Relaxed structures from a DFT study of CCHCCCHCHCC adsorbed on Rh(100)

They can include metastable forms and reference structures, such as a clean host or a free molecule. Learned potentials proposed many of the starting structures, and made any amorphous part.

A slab (C8H3Rh80), relaxed in rev-vdW-DF2 with the first 48 atoms held:
91
Lattice="10.7803 0 0 0 10.7803 0 0 0 25" pbc="T T F"
Rh 0 0 6
Rh 2.695 0 6
Rh 5.39 0 6
Rh 8.085 0 6
Rh 0 2.695 6
Rh 2.695 2.695 6
Rh 5.39 2.695 6
Rh 8.085 2.695 6
Rh 0 5.39 6
Rh 2.695 5.39 6
Rh 5.39 5.39 6
Rh 8.085 5.39 6
Rh 0 8.085 6
Rh 2.695 8.085 6
Rh 5.39 8.085 6
Rh 8.085 8.085 6
Rh 1.347 1.347 7.906
Rh 4.043 1.347 7.906
Rh 6.738 1.347 7.906
Rh 9.433 1.347 7.906
Rh 1.347 4.043 7.906
Rh 4.043 4.043 7.906
Rh 6.738 4.043 7.906
Rh 9.433 4.043 7.906
Rh 1.347 6.738 7.906
Rh 4.043 6.738 7.906
Rh 6.738 6.738 7.906
Rh 9.433 6.738 7.906
Rh 1.347 9.433 7.906
Rh 4.043 9.433 7.906
Rh 6.738 9.433 7.906
Rh 9.433 9.433 7.906
Rh 0 0 9.811
Rh 2.695 0 9.811
Rh 5.39 0 9.811
Rh 8.085 0 9.811
Rh 0 2.695 9.811
Rh 2.695 2.695 9.811
Rh 5.39 2.695 9.811
Rh 8.085 2.695 9.811
Rh 0 5.39 9.811
Rh 2.695 5.39 9.811
Rh 5.39 5.39 9.811
Rh 8.085 5.39 9.811
Rh 0 8.085 9.811
Rh 2.695 8.085 9.811
Rh 5.39 8.085 9.811
Rh 8.085 8.085 9.811
Rh 1.34 1.331 11.72
Rh 6.728 1.344 11.732
Rh 9.418 1.338 11.714
Rh 4.031 1.356 11.75
Rh 1.344 4.048 11.702
Rh 4.048 4.044 11.733
Rh 6.736 4.036 11.738
Rh 9.424 4.054 11.717
Rh 4.062 6.736 11.711
Rh 6.748 6.726 11.71
Rh 9.436 6.736 11.728
Rh 1.357 6.751 11.732
Rh 1.331 9.427 11.737
Rh 4.04 9.437 11.711
Rh 6.745 9.432 11.729
Rh 9.432 9.423 11.738
Rh 8.089 0 13.548
Rh 8.083 2.692 13.542
Rh 5.402 5.388 13.549
Rh 8.092 5.389 13.548
Rh 8.092 8.067 13.546
Rh 5.398 2.692 13.555
Rh 10.74 2.664 13.607
Rh 0.012 5.362 13.65
Rh 2.7 5.431 13.622
Rh 5.431 8.046 13.632
Rh 2.683 8.072 13.629
Rh 10.761 8.059 13.554
Rh 5.39 10.762 13.643
Rh 10.746 10.77 13.632
Rh 2.663 0.025 13.725
Rh 2.711 2.72 13.679
C 1.389 4.244 14.602
C 4.313 9.345 14.617
C 1.206 1.978 15.039
C 1.28 0.57 15.174
C 3.072 9.417 15.202
C 1.729 3.206 15.56
C 2.286 9.543 16.393
C 1.358 10.545 16.379
H 2.315 3.352 16.476
H 2.449 8.879 17.244
H 0.719 10.767 17.239

A slab (C8H3Rh80), relaxed in rev-vdW-DF2 with the first 48 atoms held:
91
Lattice="10.7803 0 0 0 10.7803 0 0 0 25" pbc="T T F"
Rh 0 0 6
Rh 2.695 0 6
Rh 5.39 0 6
Rh 8.085 0 6
Rh 0 2.695 6
Rh 2.695 2.695 6
Rh 5.39 2.695 6
Rh 8.085 2.695 6
Rh 0 5.39 6
Rh 2.695 5.39 6
Rh 5.39 5.39 6
Rh 8.085 5.39 6
Rh 0 8.085 6
Rh 2.695 8.085 6
Rh 5.39 8.085 6
Rh 8.085 8.085 6
Rh 1.347 1.347 7.906
Rh 4.043 1.347 7.906
Rh 6.738 1.347 7.906
Rh 9.433 1.347 7.906
Rh 1.347 4.043 7.906
Rh 4.043 4.043 7.906
Rh 6.738 4.043 7.906
Rh 9.433 4.043 7.906
Rh 1.347 6.738 7.906
Rh 4.043 6.738 7.906
Rh 6.738 6.738 7.906
Rh 9.433 6.738 7.906
Rh 1.347 9.433 7.906
Rh 4.043 9.433 7.906
Rh 6.738 9.433 7.906
Rh 9.433 9.433 7.906
Rh 0 0 9.811
Rh 2.695 0 9.811
Rh 5.39 0 9.811
Rh 8.085 0 9.811
Rh 0 2.695 9.811
Rh 2.695 2.695 9.811
Rh 5.39 2.695 9.811
Rh 8.085 2.695 9.811
Rh 0 5.39 9.811
Rh 2.695 5.39 9.811
Rh 5.39 5.39 9.811
Rh 8.085 5.39 9.811
Rh 0 8.085 9.811
Rh 2.695 8.085 9.811
Rh 5.39 8.085 9.811
Rh 8.085 8.085 9.811
Rh 1.348 1.349 11.707
Rh 4.046 1.351 11.724
Rh 6.746 1.351 11.737
Rh 9.441 1.355 11.732
Rh 4.045 4.03 11.715
Rh 6.736 4.036 11.729
Rh 9.435 4.04 11.735
Rh 1.347 4.052 11.713
Rh 1.352 6.75 11.726
Rh 4.035 6.742 11.723
Rh 6.727 6.74 11.717
Rh 9.433 6.735 11.725
Rh 1.338 9.419 11.716
Rh 4.029 9.445 11.736
Rh 6.728 9.438 11.726
Rh 9.424 9.422 11.717
Rh 5.408 0.005 13.545
Rh 5.385 5.389 13.539
Rh 8.046 5.391 13.539
Rh 5.382 8.086 13.548
Rh 8.04 8.087 13.541
Rh 8.107 10.778 13.545
Rh 5.392 2.697 13.552
Rh 8.097 2.692 13.556
Rh 2.775 5.449 13.638
Rh 2.731 8.08 13.621
Rh 2.771 0.003 13.688
Rh 2.689 2.725 13.741
Rh 10.656 5.409 13.663
Rh 10.654 8.065 13.653
Rh 0.013 10.745 13.653
Rh 0.03 2.68 13.778
C 1.367 1.313 14.577
C 1.383 4.078 14.55
C 1.342 9.911 15.034
C 1.424 5.333 15.13
C 1.395 8.494 15.083
C 1.777 0.367 15.598
C 0.478 6.182 15.756
C 0.477 7.629 15.755
H 10.545 5.712 16.442
H 10.544 8.092 16.447
H 2.316 0.555 16.533

A slab (C8H3Rh80), relaxed in rev-vdW-DF2 with the first 48 atoms held:
91
Lattice="10.7803 0 0 0 10.7803 0 0 0 25" pbc="T T F"
Rh 0 0 6
Rh 2.695 0 6
Rh 5.39 0 6
Rh 8.085 0 6
Rh 0 2.695 6
Rh 2.695 2.695 6
Rh 5.39 2.695 6
Rh 8.085 2.695 6
Rh 0 5.39 6
Rh 2.695 5.39 6
Rh 5.39 5.39 6
Rh 8.085 5.39 6
Rh 0 8.085 6
Rh 2.695 8.085 6
Rh 5.39 8.085 6
Rh 8.085 8.085 6
Rh 1.347 1.347 7.906
Rh 4.043 1.347 7.906
Rh 6.738 1.347 7.906
Rh 9.433 1.347 7.906
Rh 1.347 4.043 7.906
Rh 4.043 4.043 7.906
Rh 6.738 4.043 7.906
Rh 9.433 4.043 7.906
Rh 1.347 6.738 7.906
Rh 4.043 6.738 7.906
Rh 6.738 6.738 7.906
Rh 9.433 6.738 7.906
Rh 1.347 9.433 7.906
Rh 4.043 9.433 7.906
Rh 6.738 9.433 7.906
Rh 9.433 9.433 7.906
Rh 0 0 9.811
Rh 2.695 0 9.811
Rh 5.39 0 9.811
Rh 8.085 0 9.811
Rh 0 2.695 9.811
Rh 2.695 2.695 9.811
Rh 5.39 2.695 9.811
Rh 8.085 2.695 9.811
Rh 0 5.39 9.811
Rh 2.695 5.39 9.811
Rh 5.39 5.39 9.811
Rh 8.085 5.39 9.811
Rh 0 8.085 9.811
Rh 2.695 8.085 9.811
Rh 5.39 8.085 9.811
Rh 8.085 8.085 9.811
Rh 4.031 1.336 11.714
Rh 6.739 1.327 11.698
Rh 9.443 1.335 11.733
Rh 1.341 1.358 11.732
Rh 4.032 4.05 11.734
Rh 6.716 4.043 11.687
Rh 9.433 4.05 11.74
Rh 1.34 4.054 11.741
Rh 1.347 6.744 11.729
Rh 4.036 6.741 11.736
Rh 6.715 6.742 11.731
Rh 9.425 6.748 11.719
Rh 4.058 9.428 11.728
Rh 9.44 9.435 11.735
Rh 1.36 9.453 11.699
Rh 6.764 9.406 11.758
Rh 2.696 0.003 13.546
Rh 2.683 2.703 13.543
Rh 2.701 8.109 13.54
Rh 0.021 0.01 13.551
Rh 5.392 0.006 13.643
Rh 5.344 2.717 13.585
Rh 8.086 2.693 13.601
Rh 10.778 2.716 13.554
Rh 8.052 5.273 13.584
Rh 2.689 5.393 13.559
Rh 0.064 8.148 13.642
Rh 5.355 8.103 13.562
Rh 8.086 10.77 13.641
Rh 5.349 5.404 13.652
Rh 10.715 5.449 13.694
Rh 8.055 8.071 13.745
C 6.742 1.199 14.607
C 9.894 6.889 14.75
C 6.706 2.471 15.145
C 7.59 6.59 15.131
C 6.684 5.533 15.213
C 8.788 7.198 15.616
C 6.496 3.266 16.312
C 6.495 4.639 16.339
H 8.875 7.833 16.504
H 6.317 2.731 17.252
H 6.331 5.121 17.309

A slab (C8H3Rh80), relaxed in rev-vdW-DF2 with the first 48 atoms held:
91
Lattice="10.7803 0 0 0 10.7803 0 0 0 25" pbc="T T F"
Rh 0 0 6
Rh 2.695 0 6
Rh 5.39 0 6
Rh 8.085 0 6
Rh 0 2.695 6
Rh 2.695 2.695 6
Rh 5.39 2.695 6
Rh 8.085 2.695 6
Rh 0 5.39 6
Rh 2.695 5.39 6
Rh 5.39 5.39 6
Rh 8.085 5.39 6
Rh 0 8.085 6
Rh 2.695 8.085 6
Rh 5.39 8.085 6
Rh 8.085 8.085 6
Rh 1.347 1.347 7.906
Rh 4.043 1.347 7.906
Rh 6.738 1.347 7.906
Rh 9.433 1.347 7.906
Rh 1.347 4.043 7.906
Rh 4.043 4.043 7.906
Rh 6.738 4.043 7.906
Rh 9.433 4.043 7.906
Rh 1.347 6.738 7.906
Rh 4.043 6.738 7.906
Rh 6.738 6.738 7.906
Rh 9.433 6.738 7.906
Rh 1.347 9.433 7.906
Rh 4.043 9.433 7.906
Rh 6.738 9.433 7.906
Rh 9.433 9.433 7.906
Rh 0 0 9.811
Rh 2.695 0 9.811
Rh 5.39 0 9.811
Rh 8.085 0 9.811
Rh 0 2.695 9.811
Rh 2.695 2.695 9.811
Rh 5.39 2.695 9.811
Rh 8.085 2.695 9.811
Rh 0 5.39 9.811
Rh 2.695 5.39 9.811
Rh 5.39 5.39 9.811
Rh 8.085 5.39 9.811
Rh 0 8.085 9.811
Rh 2.695 8.085 9.811
Rh 5.39 8.085 9.811
Rh 8.085 8.085 9.811
Rh 6.717 1.345 11.703
Rh 1.327 1.36 11.727
Rh 4.026 1.352 11.731
Rh 9.425 1.356 11.739
Rh 1.349 4.049 11.723
Rh 4.045 4.034 11.745
Rh 6.715 4.04 11.736
Rh 9.425 4.055 11.718
Rh 4.057 6.735 11.72
Rh 9.445 6.739 11.727
Rh 1.362 6.76 11.694
Rh 1.339 9.443 11.726
Rh 4.035 9.436 11.723
Rh 6.737 9.425 11.712
Rh 9.439 9.422 11.73
Rh 6.765 6.709 11.753
Rh 2.641 0.007 13.54
Rh 2.704 5.417 13.537
Rh 0.024 8.097 13.548
Rh 2.698 8.088 13.543
Rh 5.249 0.026 13.646
Rh 8.129 0.003 13.622
Rh 10.774 0.021 13.552
Rh 8.078 2.586 13.584
Rh 2.652 2.7 13.553
Rh 5.357 5.422 13.557
Rh 0.075 5.46 13.64
Rh 8.103 8.064 13.643
Rh 5.263 2.711 13.722
Rh 10.717 2.756 13.699
Rh 8.065 5.39 13.742
Rh 5.397 8.087 13.652
C 6.776 9.214 14.604
C 9.957 4.203 14.778
C 6.737 2.885 15.133
C 7.644 3.914 15.138
C 6.772 10.52 15.088
C 8.836 4.532 15.618
C 5.807 0.575 15.728
C 5.833 2.025 15.802
H 5.097 0.09 16.408
H 8.912 5.175 16.5
H 5.186 2.471 16.565

A slab (C8H3Rh80), relaxed in rev-vdW-DF2 with the first 48 atoms held:
91
Lattice="10.7803 0 0 0 10.7803 0 0 0 25" pbc="T T F"
Rh 0 0 6
Rh 2.695 0 6
Rh 5.39 0 6
Rh 8.085 0 6
Rh 0 2.695 6
Rh 2.695 2.695 6
Rh 5.39 2.695 6
Rh 8.085 2.695 6
Rh 0 5.39 6
Rh 2.695 5.39 6
Rh 5.39 5.39 6
Rh 8.085 5.39 6
Rh 0 8.085 6
Rh 2.695 8.085 6
Rh 5.39 8.085 6
Rh 8.085 8.085 6
Rh 1.347 1.347 7.906
Rh 4.043 1.347 7.906
Rh 6.738 1.347 7.906
Rh 9.433 1.347 7.906
Rh 1.347 4.043 7.906
Rh 4.043 4.043 7.906
Rh 6.738 4.043 7.906
Rh 9.433 4.043 7.906
Rh 1.347 6.738 7.906
Rh 4.043 6.738 7.906
Rh 6.738 6.738 7.906
Rh 9.433 6.738 7.906
Rh 1.347 9.433 7.906
Rh 4.043 9.433 7.906
Rh 6.738 9.433 7.906
Rh 9.433 9.433 7.906
Rh 0 0 9.811
Rh 2.695 0 9.811
Rh 5.39 0 9.811
Rh 8.085 0 9.811
Rh 0 2.695 9.811
Rh 2.695 2.695 9.811
Rh 5.39 2.695 9.811
Rh 8.085 2.695 9.811
Rh 0 5.39 9.811
Rh 2.695 5.39 9.811
Rh 5.39 5.39 9.811
Rh 8.085 5.39 9.811
Rh 0 8.085 9.811
Rh 2.695 8.085 9.811
Rh 5.39 8.085 9.811
Rh 8.085 8.085 9.811
Rh 9.425 1.35 11.743
Rh 1.351 1.35 11.739
Rh 4.044 1.354 11.714
Rh 6.729 1.353 11.737
Rh 1.343 4.025 11.722
Rh 4.042 4.039 11.709
Rh 6.739 4.023 11.726
Rh 9.431 4.036 11.737
Rh 1.348 6.738 11.724
Rh 4.042 6.749 11.701
Rh 6.735 6.729 11.723
Rh 9.433 6.739 11.73
Rh 1.353 9.447 11.737
Rh 4.048 9.432 11.707
Rh 6.752 9.431 11.708
Rh 9.437 9.437 11.73
Rh 0.003 5.392 13.541
Rh 8.083 5.392 13.542
Rh 8.086 8.084 13.544
Rh 10.778 8.082 13.548
Rh 8.064 10.776 13.547
Rh 10.764 0.002 13.55
Rh 0.001 2.697 13.557
Rh 8.073 2.693 13.559
Rh 2.658 5.441 13.618
Rh 5.432 5.427 13.622
Rh 2.684 8.076 13.588
Rh 5.41 8.074 13.584
Rh 5.384 10.736 13.653
Rh 2.632 10.768 13.694
Rh 2.717 2.726 13.757
Rh 5.365 2.69 13.792
C 4.037 1.289 14.587
C 4.042 4.12 14.6
C 4.082 9.858 15.039
C 4.049 8.443 15.134
C 4.037 5.37 15.18
C 3.643 0.325 15.599
C 4.063 6.217 16.322
C 4.068 7.598 16.3
H 3.106 0.507 16.537
H 4.086 5.725 17.301
H 4.101 8.103 17.273
